According to r2SCAN, a two-dimensional crystal of ordered Zr0.5Ti0.5S2 (P2/m) (2 layers thick) has a CBM depth below vacuum of 5.75 eV.
At the HSE12s level, a two-dimensional crystal of TiS2I2 (C2/m) (3 layers thick) shows a CBM depth below vacuum of 4.71 eV.
According to vdW-DF-cx, a two-dimensional crystal of diindium pentatelluride(II) (1-layer) has a CBM depth below vacuum of 4.08 eV.
At the r2SCAN+D3(BJ) level, a two-dimensional crystal of CuAsO2 (P-1) (2 layers thick) shows a CBM depth below vacuum of 2.82 eV.
At the PBEsol level, a neutral Te vacancy defect (VTe) (site 2 of 4) in a sheet of Sb6SeTe8 (cell size N_atoms = 30) (remark: doubtful) shows a CBM depth below vacuum of 4.31 eV.
According to HSE06, the (010) Cs2Cd2OSe2 surface (C2/m) (6.5 Å thick film) has a CBM depth below vacuum of 2.35 eV.
At the r2SCAN level, the (010) surface of CdHg2Se3 (Cc) (19.5 Å film) shows a CBM depth below vacuum of 5.06 eV.
At the BEEF-vdW level, a (11-20) film of FrZnBi (about 9 Å thick, with P for the outermost Bi) shows a CBM depth below vacuum of 2.64 eV.